Simulation summary

- amorphous Cu-Zr alloy (25 at.% Zr, balance Cu): DFT-r2SCAN (remark: a learned potential made the glass; some cells are partly ordered) Kubo-Greenwood dc resistivity at T = 300 K 163 micro-ohm cm